At the DFT (PBEsol) level, rhombohedral Ni2SrSi [R-3m, #166] shows a directionally averaged resistivity–mean free path product of 9.977 10⁻¹⁶ Ω m², an ab-plane ρ × λ of 6.980 10⁻¹⁶ Ω m², a (ρλ)_c of 70.68 10⁻¹⁶ Ω m², a polycrystalline Poisson's ratio ν (Hill average) of 0.306, an isotropic aggregate VP of 5.003 km/s and an isotropic aggregate VS of 2.645 km/s. According to DFT (PBEsol), tetragonal AlCuSc2 [P4/mmm, #123] has a directionally averaged resistivity–mean free path product of 13.86 10⁻¹⁶ Ω m², an ab-plane ρ × λ of 15.59 10⁻¹⁶ Ω m², a (ρλ)_c of 11.34 10⁻¹⁶ Ω m², a polycrystalline Poisson's ratio ν (Hill average) of 0.269, an isotropic aggregate VP of 6.032 km/s and an isotropic aggregate VS of 3.392 km/s. According to DFT (PBEsol), rhombohedral CuAgBaSi [R3m, #160] has a directionally averaged resistivity–mean free path product of 16.42 10⁻¹⁶ Ω m², an ab-plane ρ × λ of 13.29 10⁻¹⁶ Ω m², a (ρλ)_c of 30.98 10⁻¹⁶ Ω m², a polycrystalline Poisson's ratio ν (Hill average) of 0.308, an isotropic aggregate VP of 3.826 km/s and an isotropic aggregate VS of 2.014 km/s. According to DFT (PBEsol), tetragonal PdTaTi2 [P4/mmm, #123] has a directionally averaged resistivity–mean free path product of 8.512 10⁻¹⁶ Ω m², an ab-plane ρ × λ of 7.057 10⁻¹⁶ Ω m², a (ρλ)_c of 14.48 10⁻¹⁶ Ω m² and a polycrystalline Poisson's ratio ν (Hill average) of 0.351. According to DFT (PBEsol), CaPdAgGa [R3m] has a directionally averaged resistivity–mean free path product of 9.949 10⁻¹⁶ Ω m², an ab-plane ρ × λ of 8.161 10⁻¹⁶ Ω m², a (ρλ)_c of 17.71 10⁻¹⁶ Ω m², a polycrystalline Poisson's ratio ν (Hill average) of 0.307, an isotropic aggregate VP of 3.683 km/s and an isotropic aggregate VS of 1.943 km/s. According to DFT (PBEsol), rhombohedral TiHfBS [R3m, #160] has a directionally averaged resistivity–mean free path product of 14.86 10⁻¹⁶ Ω m², an ab-plane ρ × λ of 11.47 10⁻¹⁶ Ω m², a (ρλ)_c of 36.33 10⁻¹⁶ Ω m², a polycrystalline Poisson's ratio ν (Hill average) of 0.209, an isotropic aggregate VP of 6.279 km/s and an isotropic aggregate VS of 3.809 km/s. At the DFT (PBEsol) level, Zr2SnN [R3m] shows a directionally averaged resistivity–mean free path product of 12.85 10⁻¹⁶ Ω m², an ab-plane ρ × λ of 10.21 10⁻¹⁶ Ω m², a polycrystalline Poisson's ratio ν (Hill average) of 0.281, an isotropic aggregate VP of 5.750 km/s, an isotropic aggregate VS of 3.172 km/s and a Debye temperature ΘD from the average sound velocity of 410.4 K. According to DFT (PBEsol), tetragonal Pd2GeSi [P4mm, #99] has a directionally averaged resistivity–mean free path product of 14.78 10⁻¹⁶ Ω m², an ab-plane ρ × λ of 16.59 10⁻¹⁶ Ω m², a (ρλ)_c of 12.14 10⁻¹⁶ Ω m² and a polycrystalline Poisson's ratio ν (Hill average) of 0.361. At the DFT (PBEsol) level, ZnVN2 [R-3m] shows a directionally averaged resistivity–mean free path product of 9.387 10⁻¹⁶ Ω m², an ab-plane ρ × λ of 6.665 10⁻¹⁶ Ω m², a (ρλ)_c of 51.24 10⁻¹⁶ Ω m², a polycrystalline Poisson's ratio ν (Hill average) of 0.348, an isotropic aggregate VP of 7.441 km/s and an isotropic aggregate VS of 3.590 km/s. At the DFT (PBEsol) level, tetragonal Ni2ZrMg [P4/mmm, #123] shows a directionally averaged resistivity–mean free path product of 8.996 10⁻¹⁶ Ω m², an ab-plane ρ × λ of 9.664 10⁻¹⁶ Ω m², a (ρλ)_c of 7.903 10⁻¹⁶ Ω m², a polycrystalline Poisson's ratio ν (Hill average) of 0.296, an isotropic aggregate VP of 4.985 km/s and an isotropic aggregate VS of 2.682 km/s. According to DFT (PBEsol), tetragonal ZnPt2Sc [I4/mmm, #139] has a directionally averaged resistivity–mean free path product of 13.31 10⁻¹⁶ Ω m², an ab-plane ρ × λ of 31.02 10⁻¹⁶ Ω m², a (ρλ)_c of 6.218 10⁻¹⁶ Ω m², a polycrystalline Poisson's ratio ν (Hill average) of 0.325, an isotropic aggregate VP of 4.487 km/s and an isotropic aggregate VS of 2.283 km/s. At the DFT (PBEsol) level, tetragonal RuMoHf2 [P4/mmm, #123] shows a directionally averaged resistivity–mean free path product of 7.406 10⁻¹⁶ Ω m², an ab-plane ρ × λ of 6.869 10⁻¹⁶ Ω m², a (ρλ)_c of 8.778 10⁻¹⁶ Ω m², a polycrystalline Poisson's ratio ν (Hill average) of 0.310, an isotropic aggregate VP of 4.754 km/s and an isotropic aggregate VS of 2.493 km/s. At the DFT (PBEsol) level, Pd2AgGa [P4/mmm] shows a directionally averaged resistivity–mean free path product of 10.95 10⁻¹⁶ Ω m², an ab-plane ρ × λ of 12.13 10⁻¹⁶ Ω m², a (ρλ)_c of 9.172 10⁻¹⁶ Ω m², a polycrystalline Poisson's ratio ν (Hill average) of 0.353, an isotropic aggregate VP of 4.561 km/s and an isotropic aggregate VS of 2.174 km/s. According to DFT (PBEsol), tetragonal ZnPtIrZr [I-4m2, #119] has a directionally averaged resistivity–mean free path product of 12.69 10⁻¹⁶ Ω m², an ab-plane ρ × λ of 29.43 10⁻¹⁶ Ω m², a (ρλ)_c of 5.933 10⁻¹⁶ Ω m², a polycrystalline Poisson's ratio ν (Hill average) of 0.339, an isotropic aggregate VP of 4.665 km/s and an isotropic aggregate VS of 2.300 km/s. At the DFT (PBEsol) level, tetragonal PdPtMg2 [P4/mmm, #123] shows a directionally averaged resistivity–mean free path product of 12.00 10⁻¹⁶ Ω m², an ab-plane ρ × λ of 14.09 10⁻¹⁶ Ω m², a (ρλ)_c of 9.258 10⁻¹⁶ Ω m², a polycrystalline Poisson's ratio ν (Hill average) of 0.307, an isotropic aggregate VP of 4.501 km/s and an isotropic aggregate VS of 2.375 km/s. According to DFT (PBEsol), hexagonal NiLaGe [P-6m2, #187] has a directionally averaged resistivity–mean free path product of 12.34 10⁻¹⁶ Ω m², an ab-plane ρ × λ of 9.931 10⁻¹⁶ Ω m², a (ρλ)_c of 23.93 10⁻¹⁶ Ω m², a polycrystalline Poisson's ratio ν (Hill average) of 0.393, an isotropic aggregate VP of 4.131 km/s and an isotropic aggregate VS of 1.738 km/s. According to DFT (PBEsol), rhombohedral AlNi2Sr [R-3m, #166] has a directionally averaged resistivity–mean free path product of 12.16 10⁻¹⁶ Ω m², an ab-plane ρ × λ of 8.835 10⁻¹⁶ Ω m², a (ρλ)_c of 49.31 10⁻¹⁶ Ω m², a polycrystalline Poisson's ratio ν (Hill average) of 0.300, an isotropic aggregate VP of 4.738 km/s and an isotropic aggregate VS of 2.533 km/s. According to DFT (PBEsol), tetragonal RuTi2Hf [P4/mmm, #123] has a directionally averaged resistivity–mean free path product of 9.332 10⁻¹⁶ Ω m², an ab-plane ρ × λ of 8.168 10⁻¹⁶ Ω m², a (ρλ)_c of 13.05 10⁻¹⁶ Ω m², a polycrystalline Poisson's ratio ν (Hill average) of 0.288, an isotropic aggregate VP of 5.144 km/s and an isotropic aggregate VS of 2.807 km/s. At the DFT (PBEsol) level, tetragonal CuRh2W [I4/mmm, #139] shows a directionally averaged resistivity–mean free path product of 10.13 10⁻¹⁶ Ω m², an ab-plane ρ × λ of 12.52 10⁻¹⁶ Ω m², a (ρλ)_c of 7.331 10⁻¹⁶ Ω m², a polycrystalline Poisson's ratio ν (Hill average) of 0.320, an isotropic aggregate VP of 5.634 km/s and an isotropic aggregate VS of 2.902 km/s. According to r2SCAN meta-GGA, Sc2ZrZn [P4/mmm] (remark: doubtful) has a directionally averaged resistivity–mean free path product of 13.71 10⁻¹⁶ Ω m². According to DFT (PBEsol), tetragonal AlCaBa2 [P4mm, #99] has a directionally averaged resistivity–mean free path product of 20.73 10⁻¹⁶ Ω m², an ab-plane ρ × λ of 17.04 10⁻¹⁶ Ω m², a (ρλ)_c of 36.59 10⁻¹⁶ Ω m², a polycrystalline Poisson's ratio ν (Hill average) of 0.230, an isotropic aggregate VP of 2.885 km/s and an isotropic aggregate VS of 1.708 km/s. At the DFT (PBEsol) level, Sc2AlGa [P4/mmm] shows a directionally averaged resistivity–mean free path product of 19.40 10⁻¹⁶ Ω m², an ab-plane ρ × λ of 19.41 10⁻¹⁶ Ω m², a (ρλ)_c of 19.39 10⁻¹⁶ Ω m², a polycrystalline Poisson's ratio ν (Hill average) of 0.295, an isotropic aggregate VP of 5.625 km/s and an isotropic aggregate VS of 3.032 km/s. According to r2SCAN meta-GGA, rhombohedral RhInTe2 [R-3m, #166] has a directionally averaged resistivity–mean free path product of 19.93 10⁻¹⁶ Ω m², an ab-plane ρ × λ of 14.11 10⁻¹⁶ Ω m², a (ρλ)_c of 114.8 10⁻¹⁶ Ω m² and a polycrystalline Poisson's ratio ν (Hill average) of 0.415. At the DFT (PBEsol) level, rhombohedral AlPdSr2 [R3m, #160] shows a directionally averaged resistivity–mean free path product of 17.33 10⁻¹⁶ Ω m², an ab-plane ρ × λ of 16.05 10⁻¹⁶ Ω m², a (ρλ)_c of 20.64 10⁻¹⁶ Ω m², a polycrystalline Poisson's ratio ν (Hill average) of 0.379, an isotropic aggregate VP of 2.919 km/s and an isotropic aggregate VS of 1.289 km/s. At the DFT (PBEsol) level, tetragonal InRu2W [P4/mmm, #123] shows a directionally averaged resistivity–mean free path product of 7.217 10⁻¹⁶ Ω m², an ab-plane ρ × λ of 7.155 10⁻¹⁶ Ω m², a (ρλ)_c of 7.342 10⁻¹⁶ Ω m², a polycrystalline Poisson's ratio ν (Hill average) of 0.326, an isotropic aggregate VP of 4.960 km/s and an isotropic aggregate VS of 2.523 km/s. At the DFT (PBEsol) level, cubic PtIrScZn [F-43m, #216] shows a directionally averaged resistivity–mean free path product of 23.42 10⁻¹⁶ Ω m². At the DFT (PBEsol) level, CaCu2In [P4/mmm] shows a directionally averaged resistivity–mean free path product of 9.208 10⁻¹⁶ Ω m², an ab-plane ρ × λ of 12.23 10⁻¹⁶ Ω m², a (ρλ)_c of 6.163 10⁻¹⁶ Ω m², a polycrystalline Poisson's ratio ν (Hill average) of 0.315, an isotropic aggregate VP of 4.005 km/s and an isotropic aggregate VS of 2.081 km/s. According to DFT (PBEsol), tetragonal Cu2RhMg [I-4m2, #119] has a directionally averaged resistivity–mean free path product of 10.12 10⁻¹⁶ Ω m², an ab-plane ρ × λ of 10.58 10⁻¹⁶ Ω m², a (ρλ)_c of 9.314 10⁻¹⁶ Ω m², a polycrystalline Poisson's ratio ν (Hill average) of 0.343, an isotropic aggregate VP of 5.103 km/s and an isotropic aggregate VS of 2.493 km/s. At the DFT (PBEsol) level, hexagonal PdVS2 [P-6m2, #187] shows a directionally averaged resistivity–mean free path product of 17.21 10⁻¹⁶ Ω m², an ab-plane ρ × λ of 15.28 10⁻¹⁶ Ω m², a (ρλ)_c of 23.04 10⁻¹⁶ Ω m², a polycrystalline Poisson's ratio ν (Hill average) of 0.300, an isotropic aggregate VP of 5.929 km/s and an isotropic aggregate VS of 3.168 km/s. According to DFT (PBEsol), hexagonal TaVCN [P-6m2, #187] has a directionally averaged resistivity–mean free path product of 8.306 10⁻¹⁶ Ω m², an ab-plane ρ × λ of 12.08 10⁻¹⁶ Ω m², a (ρλ)_c of 5.112 10⁻¹⁶ Ω m², a polycrystalline Poisson's ratio ν (Hill average) of 0.332, an isotropic aggregate VP of 6.642 km/s and an isotropic aggregate VS of 3.332 km/s. At the DFT (PBEsol) level, tetragonal AlCu2Rh [P4/mmm, #123] shows a directionally averaged resistivity–mean free path product of 13.06 10⁻¹⁶ Ω m², an ab-plane ρ × λ of 10.41 10⁻¹⁶ Ω m², a (ρλ)_c of 26.59 10⁻¹⁶ Ω m², a polycrystalline Poisson's ratio ν (Hill average) of 0.304, an isotropic aggregate VP of 5.875 km/s and an isotropic aggregate VS of 3.115 km/s. According to DFT (PBEsol), Zr2VZn [P4/mmm] has a directionally averaged resistivity–mean free path product of 8.614 10⁻¹⁶ Ω m², an ab-plane ρ × λ of 7.522 10⁻¹⁶ Ω m², a (ρλ)_c of 12.14 10⁻¹⁶ Ω m² and a polycrystalline Poisson's ratio ν (Hill average) of 0.374.